Calculated properties

Crystal; System; Method; Remark; Shortest edge of the pseudocubic cell [Å]; Middle edge of the pseudocubic cell [Å]; Longest edge of the pseudocubic cell [Å]
antipolar Pbca-HfO2 with 6.25% of the host cations replaced by scandium and 1.56% of the oxygen sites left vacant to compensate; clamped to the polar phase's (111) plane at -2% biaxial strain, in its own lowest orientation, one quasi-random Hf30Sc2O63 cell; DFT-LDA; not checked against measurements; 4.921; 4.978; 5.138
barium and tungsten co-doped tetragonal-phase HfO2 (P42/nmc), at 3.12% and 3.12% of cation sites, respectively; stress-free, one quasi-random Hf30BaWO64 cell; r2SCAN+rVV10; "not checked against measurements; the tetragonal cell is distorted, and is tetragonal only on average"; 5.081; 5.092; 5.208
indium-doped HfO2 in the polar Pca2_1 phase, In on 6.25% of cation sites with compensating V_O on 1.56% of O sites; clamped to the polar phase's (111) plane at -2% biaxial strain, in its own lowest orientation, one quasi-random Hf30In2O63 cell; r²SCAN; not checked against measurements; 5.015; 5.038; 5.210
Zn-W co-doped Pbcn Hf0.5Zr0.5O2 (3.12 cat.% Zn, 3.12 cat.% W); stress-free, one quasi-random Hf15Zr15ZnWO64 cell; r²SCAN; not checked against measurements; 4.934; 5.219; 5.728
non-polar orthorhombic (Pbcn) HfO2 with Al on 6.25% of the cation sites and Ta on 6.25% of the cation sites; clamped to the polar phase's (001) plane at -2% biaxial strain, in its own lowest orientation, one quasi-random Hf28Al2Ta2O64 cell; r²SCAN; not checked against measurements; 4.891; 5.151; 5.693
non-polar orthorhombic (Pbcn) Hf0.5Zr0.5O2 with N on 3.12% of the anion sites and F on 3.12% of the anion sites; stress-free, one quasi-random Hf16Zr16O60N2F2 cell; r²SCAN; not checked against measurements; 4.963; 5.232; 5.720
neodymium-doped HfO2 in the polar Pca2_1 phase, Nd on 6.25% of cation sites with compensating V_O on 1.56% of O sites; clamped to the polar phase's (001) plane at -2% biaxial strain, in its own lowest orientation, one quasi-random Hf30Nd2O63 cell; r2SCAN+rVV10; not checked against measurements; 4.940; 5.153; 5.278
germanium and titanium co-doped tetragonal-phase ZrO2 (P42/nmc), at 6.25% and 6.25% of cation sites, respectively; stress-free, one quasi-random Zr28Ge2Ti2O64 cell; GGA-PBEsol; not checked against measurements; 5.037; 5.049; 5.209